Calculated properties

| Crystal | Space group | Theory | Result |
|---|---|---|---|
| Rh2Sn3S3 | R-3, no. 148 | DFT (r2SCAN) | mh* (ab plane) 0.26 m_0; hole effective mass along the c axis 0.24 m_0 |
| Cs4Pm3YS8 | R-3m, no. 166 | r²SCAN+rVV10 | mh* (ab plane) 0.72 m_0; hole effective mass along the c axis 4.1 m_0 |
| ThGeS4 | I41/amd, no. 141 | r²SCAN+rVV10 | mh* (ab plane) 1.4 m_0; hole effective mass along the c axis 0.96 m_0 |
| H2S | I41/acd | r²SCAN+rVV10 | mh* (ab plane) 4.4 m_0; hole effective mass along the c axis 5.7 m_0 |
| Nb2S2IBr | Imm2, no. 44 | r²SCAN+rVV10 | hole effective mass along [100] 2.1 m_0; hole effective mass along [010] 5.6 m_0; hole effective mass along the c axis 21 m_0 |
| C12H14I6N2 | P-1, no. 2 | r²SCAN+rVV10 | hole mass 10° off [111] 2.0 m_0; hole mass 5° off [11−1] 2.1 m_0; hole mass 12° off [1−10] 11 m_0 |
| FrNaSO4 | P21/m | DFT (r2SCAN) | hole effective mass along [010] 5.6 m_0; m* of holes at 15° from the c-axis 21 m_0 |
| GdHS | P-6m2, no. 187 | DFT (r2SCAN) | mh* (ab plane) 0.25 m_0; hole effective mass along the c axis 1.4 m_0 |
| Ba3Y2O5Cl2 | I4/mmm, no. 139 | DFT (r2SCAN) | mh* (ab plane) 1.1 m_0 |
| NaLa(NH2)4 | Cc, no. 9 | DFT (r2SCAN) | hole effective mass along [010] 5.2 m_0; hole mass 10° off [10−1] 6.0 m_0; [101] hole mass 9.9 m_0 |
| Sr3AlSb3 | Pnma | r²SCAN+rVV10 | hole effective mass along [010] 0.19 m_0; hole effective mass along the c axis 0.89 m_0; hole effective mass along [100] 0.99 m_0 |
| ZnTaO3F | P-1 | DFT (r2SCAN) | hole mass 16° off [1−11] 2.4 m_0; hole mass 18° off [110] 2.8 m_0; hole mass 14° off [1−1−1] 5.0 m_0 |